According to N12-SX, TaCoSi (F-43m) has a calculated band gap of 1.82 eV.